Simulation summary

Compound; Symmetry; Method; Average electron effective mass [m0]
MnSn3Br6Cl2; C2/m; r2SCAN+U+rVV10; 0.52